compound	space group	system	method	result
HfCrFe2	P4/mmm, No. 123	-	DFT (LDA)	theoretical Eg 0.00 eV
Ta2VC3	Immm	+2.4% biaxial strain in the (001) plane, other dimensions held	DFT-PBE	DOS near EF (about ±0.2 eV) 0.486 states/eV per atom; strain energy per atom 25.98 meV atom⁻¹; average in-plane stress (tensile positive) 16.27 GPa
RuCoNi2Si8	P2/m, No. 10	(001) plane strained biaxially by -3%, remaining dimensions unchanged	DFT (LDA)	DOS near EF (about ±0.4 eV) 0.228 states/eV per atom; average in-plane stress (tensile positive) -14.99 GPa
ordered HgS0.5Se0.5	R3m, No. 160	using the Cd2SSe cell parameters	DFT (LDA)	B0 72 GPa